Calculated properties

[DFT-PBEsol] HfTiO4 [P-421m], (100) surface, 9.5 Å film (remark: doubtful: it includes the strain energy of another functional's geometry): E_surf = 1.1 J/m2
[DFT-PBEsol] CsCl-type GaCo, (110) slab, slab thickness = 12.2 Å (remark: doubtful: it includes the strain energy of another functional's geometry): E_surf = 1.8 J/m2